HSE06 hybrid DFT run on monoclinic HfO2 [P21/c], Pb on Hf's site, charge -1, spin 1/2, about C1 symmetry, nucleus: O with 3 Hf at 2.12 to 2.19 Å and 1 Pb at 2.30 Å, 2.3 Å from the atom with the most spin (remark: this charge is never the stable one) finished: ¹⁷O principal hyperfine coupling constant (smallest in magnitude) = -57.7 MHz, ¹⁷O A-tensor eigenvalue of intermediate magnitude = -57.9 MHz, principal component of A(¹⁷O) with the largest absolute value = -108 MHz, core-polarisation term of the isotropic ¹⁷O HFCC = 13.2 MHz